Simulation summary

compound, space group, system, method, remark, substitution energy E_sub [eV]
B4C, No. 8, "Ga_{C} center (site 1 of 3), substitution level 1/12", vdW-DF-cx, doubtful: it includes the strain energy of another functional's geometry, 3.60
Zn4Hg3Te7, No. 8, "Cu_{Zn} center (site 4 of 4), substitution level 1/12", LDA, doubtful: it includes the strain energy of another functional's geometry, 0.87
Mg2RhSn, P63/mmc, "Ni substituting for Rh, 1 in 8", GGA-PBEsol, -, 0.66
HfV3Al2C2, P3m1, "Mo substituting for V (site 3 of 3), 1 in 12", GGA-PBEsol, -, 0.44
AgAlS2, P3m1, "Ru substituting for Ag, 1 in 9", HSE06, -, 1.82
Co2NiS4, No. 141, "Pd_{Ni} center, substitution level 1/4", PET-OMat-S (machine-learned potential), -, 0.49
GaZr4C2, No. 63, "Hf_{Zr} center (4-fold site), substitution level 1/24", MS-PBEl, doubtful: it includes the strain energy of another functional's geometry, 0.17
InGa3P3As, R3m, "Sb substituting for As, 1 in 4", HSE06, doubtful: it includes the strain energy of another functional's geometry, 1.09
Hf7TiC8, C2/m, "Zr substituting for Hf (site 4 of 4), 1 in 14", SevenNet-0 (machine-learned potential), -, 0.32
ZnAuTi4, No. 123, "W_{Ti} center (next to 8 Ti and 4 Zn), substitution level 1/16", N12, -, 1.07
TaSSe, -, "Cl substituting for S in a sheet, 1 in 12", LDA, doubtful: it includes the strain energy of another functional's geometry, -0.77
Co2AuSe4, I41/amd, "Cl substituting for Se, 1 in 16", GGA-PBEsol, -, 0.15
Al2AuZr, No. 123, "Hg_{Al} center, substitution level 1/16", HSE06, doubtful: it includes the strain energy of another functional's geometry, 0.99
MoSi2-type PdTi2, -, "Ir_{Ti} center, substitution level 1/18", OFR2, doubtful: it includes the strain energy of another functional's geometry, -0.23
Fe2CaSi2, No. 139, "Ge_{Si} center, substitution level 1/10", MACE-MPA-0 (machine-learned potential), -, 0.42
Al5GaP3Sb3, No. 25, "N_{P} center (site 2 of 2), substitution level 1/6", LDA, doubtful: it includes the strain energy of another functional's geometry, -0.40